When MoBr2F (space group C2/c) is calculated with r²SCAN+U+rVV10, the density is 4.76 g/cm³ and the energy above competing phases is 132 meV/atom.
We ran r²SCAN+rVV10 on Y4FeAs4O (space group I4mm) and found that its density is 5.69 g/cm³, its energy above competing phases is 47 meV/atom, its cohesive energy is 5.59 eV/atom and its states at Fermi level is 0.25 per eV per atom.
We ran hybrid DFT (HSE06) on Hf3Ni3As4 (space group I-43d) and found that its calculated least direct gap is 1.41 eV and its calculated band gap with spin-orbit coupling is 1.21 eV.
When Sc2PtGe (space group P21/m) is calculated with DFT (r2SCAN), the density is 7.78 g/cm³, the energy above competing phases is -25 meV/atom, the cohesive energy is 5.54 eV/atom and the states at Fermi level is 0.13 per eV per atom.